DFT results

TiAl<sub>3</sub>N<sub>4</sub> (space group Pm-3m, #221), on the lattice of Al3InN4
functional: r²SCAN
mean distance to the nearest neighbour: 2.124 Å
mean distance from the Ti site to its 6 nearest neighbours: 2.124 Å

Cd4S3Se (space group Pm), +3% shear strain between [100] and [001]
functional: CHGNet 0.3.0+D3(BJ) (machine-learned potential)
energy relative to the unstrained cell: 0.421 meV/atom
shear stress: 0.162 GPa

Ba<sub>3</sub>SrFe<sub>2</sub>Se<sub>9</sub> (space group P3m1, #156), at 3 GPa
functional: r²SCAN
remark: not the ground state
net moment: 0.0 μB per atom

LiLa<sub>2</sub>FeO<sub>6</sub> (space group R-3, #148), -3% biaxial strain in the (11-20) plane
functional: r²SCAN
remark: not the ground state
largest spin moment on one atom: 2.420 μB
energy relative to the unstrained cell: 17.87 meV/atom
mean in-plane stress, positive in tension: -9.076 GPa

1T-tantalum(IV) sulfide
functional: rev-vdW-DF2
bulk modulus: 49 GPa

Fe<sub>5</sub>Ni<sub>6</sub>Ge (space group C2/m, #12)
functional: r²SCAN
energy of formation: -0.1 eV per atom

beta-molybdenum monoboride (space group Cmcm, #63), +1% biaxial strain in the (100) plane, other dimensions held
functional: rSCAN
density of states within about 0.2 eV of the Fermi level: 0.443 states/eV per atom
mean Fermi velocity: 5.803 10⁵ m/s

Sn<sub>5</sub>GePb<sub>4</sub> (space group Cm, #8)
functional: optPBE-vdW
density of states within about 0.2 eV of the Fermi level: 0.184 states/eV per atom